Q: What does PBE give for BaPd2As2 (C2/m)?
A: The theoretical density is 7.587 g/cm^3, the average nearest-neighbour interatomic distance is 2.737 Å, the cell parameter a is 11.52 Å, the length of lattice vector b is 4.534 Å, the lattice parameter c is 4.554 Å and the interaxial angle β in the conventional cell is 113.1 degrees.